Computed values

According to r²SCAN ΔSCF on r²SCAN+rVV10 geometries, a surface O atom (bonded to 2 H and Zn; donating 2 H bonds to O; 0.6 Å above the adsorbate-free surface's top heavy atom) beside reacted acetylacetone (enol) (split into C5H7O2 (on Zn) and H (on O)) on (0001)-oriented wurtzite-phase ZnO, surface-hydroxylated to 5.6 bridging OH groups/nm² (0.92 nm⁻² coverage) (remark: the slab has an unscreened polarization field; other products may be lower) has a final-state contribution to the O 1s core-level shift relative to the substrate peak of 1.80 eV.